Calculated properties

When a substitutional Ga impurity in hcp Fe [P63/mmc] (1 of 36 replaced) is calculated with r²SCAN (remark: doubtful: the cells may be in different spin or electronic states, so their differences needn't come from the stated change), the doped-site bond distance d_avg, averaged over the 12 nearest neighbours is 2.597 Å.
When a Cd dopant on an In site (next to 4 Ga and 8 In) in In6GaBi [P4/mmm] (1 of 24 replaced) is calculated with GGA-PBEsol, the doped-site bond distance d_avg, averaged over the 12 nearest neighbours is 3.212 Å and the relative change in mean atomic volume is -0.508 %.
When a Pd dopant on a Ca site in cubic CaSiO3 perovskite (1 of 8 replaced) is calculated with r²SCAN (remark: doubtful: the cell's symmetry or starting geometry may have kept it from a lower structure), the doped-site bond distance d_avg, averaged over the 12 nearest neighbours is 2.544 Å.
We ran GGA-PBEsol on a Zn dopant on an In site in InSn [Pmmn] (doped with 25% zinc) and found that its doped-site bond distance d_avg, averaged over the 12 nearest neighbours is 3.244 Å and its relative change in mean atomic volume is -4.779 %.
When Al substituting for Rh in NbRh3 [Pm-3m] (16.7% Al) is calculated with r²SCAN, the doped-site bond distance d_avg, averaged over the 12 nearest neighbours is 2.747 Å and the relative change in mean atomic volume is 1.149 %.
We ran r²SCAN on a Fe dopant on an Ag site in PtAg3 [Pm-3m] (doped with 8.33% iron) and found that its doped-site bond distance d_avg, averaged over the 12 nearest neighbours is 2.820 Å and its relative change in mean atomic volume is -1.242 %.
We ran r²SCAN on a Bi dopant on a Sr site in tetragonal SrTiO3 (doped with 12.5% bismuth) (remark: doubtful: the result may have an error that comes from the set-up or the analysis) and found that its doped-site bond distance d_avg, averaged over the 12 nearest neighbours is 2.773 Å.
We ran r²SCAN on a Ca dopant on a Ba site (site 2 of 2) in Ba3Sc2BiO9 [P-3m1] (1 of 6 replaced) (remark: doubtful: the result may have an error that comes from the set-up or the analysis) and found that its doped-site bond distance d_avg, averaged over the 12 nearest neighbours is 2.927 Å.
We ran r²SCAN on a Ge dopant on an Ag site in L12 Ag3In (1 of 24 replaced) and found that its doped-site bond distance d_avg, averaged over the 12 nearest neighbours is 2.976 Å and its relative change in mean atomic volume is 0.560 %.
We ran r²SCAN on a Lu dopant on a Ba site in BaTiO3 [Amm2] (1 of 8 replaced) (remark: doubtful: the result may have an error that comes from the set-up or the analysis) and found that its doped-site bond distance d_avg, averaged over the 12 nearest neighbours is 2.753 Å.
When Sn substituting for Mg in hcp Mg [P63/mmc] (1 in 36) is calculated with r²SCAN, the doped-site bond distance d_avg, averaged over the 12 nearest neighbours is 3.175 Å and the relative change in mean atomic volume is 0.116 %.
We ran r²SCAN on a Rh dopant on a Cu site in auricupride (AuCu3) (doped with 16.7% rhodium) and found that its doped-site bond distance d_avg, averaged over the 12 nearest neighbours is 2.666 Å and its relative change in mean atomic volume is 2.514 %.